crystal & symmetry & system & functional & remark & mean density of states in a window of roughly ±0.2 eV centred on E$_F$ [states/eV per atom] & spin polarization P close to the Fermi level [%] & largest local magnetic moment (spin contribution) [Bohr magnetons] \\
\hline
V$_2$Fe$_3$Si & P6$_3$/mmc, hexagonal & (10$\bar{1}$0) face, 12.0 Å film & r2SCAN & doubtful & 0.786 & 5.44 & 3.131 \\